Simulation summary

[r2SCAN+rVV10] Al(100) deposited on Mg3NF3(100) (remark: this method failed a lab check: work of separation): W_sep = 0.909 J/m2
[r2SCAN+rVV10] P-6m2 TaN(10-10) on Fd-3m ZnFe2O4(100) (remark: this method failed a lab check: work of separation): W_sep = 2.11 J/m2